Crystal & System & Method & Remark & Electron affinity [eV] \\
\hline
InSbGeTe$_4$ & 2D slab & vdW-DF & doubtful & 4.3 \\
Sb2S3 & sheet, +0.8% uniaxial strain along a shortest lattice vector & HSE06@PBE & - & 3.9 \\
SnHgSe2 & sheet & PBEsol & doubtful & 4.4 \\
zirconium triselenide & 2D slab, isotropic in-plane strain of +4.8% & SCAN & - & 4.5 \\
aluminum monoselenide & 2D slab & rev-vdW-DF2 & - & 4.0 \\
MoWS$_3$Te & 2D slab, isotropic in-plane strain of +0.8% & optB88-vdW & doubtful & 4.9 \\
Ga$_2$InTeSe$_2$ & 2D slab, ΔL/L$_0$ = +3% along the in-plane direction orthogonal to a shortest lattice vector, other dimensions clamped & HSE06@PBE & doubtful & 4.0 \\
potassium oxide & 2D slab & r2SCAN+rVV10 & - & 1.1 \\